Simulation summary

formula  system  functional  remark  result
α-cristobalite SiO2(101) at a single-silanol coverage of 4.9 groups/nm²  etch step (*CH2)SiF(CH3)2 + H2O(g) → *CH3 + SiF(CH3)2(OH)(g) (H2O breaking the last Si-C back bond), supercell cross-section 1.63 nm²  RPBE//r2SCAN+rVV10  not checked against measurements  reactant adsorption energy (negative if bound) -0.31 eV; energy of reaction for infinitely separated reactants and products -1.02 eV; reaction energy ΔE at the most favourable site found (isolated reactants to isolated products) -1.06 eV; energy of the adsorbed products relative to the separated reactants -0.99 eV; desorption energy of the gas-phase product -0.04 eV
H-terminated Si(100)-(2×1) with one H per dimer atom  reaction Si-H* + NiCp2 → Si-Ni(C5H5)* + CpH (ligand exchange on a hydrogen-ended surface), periodic surface cell, 1.18 nm²  RPBE//r2SCAN+rVV10  not checked against measurements  adsorption energy before reaction (negative if bound) 0.36 eV; E_rxn (separated products vs. separated reactants) 0.21 eV; reaction energy ΔE, separated reactants → adsorbed products (before desorption) 1.04 eV